Computed values

Q: What does SevenNet-l3i5 (machine-learned potential) give for Cr1 Fe1 Ni8 (P4/n) (2 + 2 superlattice)?
A: The formation energy from the elements is -0.09 eV atom⁻¹.

Task: estimate the hybrid DFT (HSE06) result for Bi1 Gd4 O4 Sb1 (Pmmn) (2 + 2 superlattice).
Answer: density of states N(E) averaged over approximately EF ± 0.4 eV 0.109 states/eV per atom, spin polarization near EF -1.21 % and largest local magnetic moment (spin contribution) 6.930 Bohr magnetons